Formula, Space group, Case, Method, Energy relative to the rutile phase [meV atom⁻¹]
rutile germanium dioxide, "P42/mnm, no. 136", started as Pnnm, rigid-ion Morse (force field), 0.000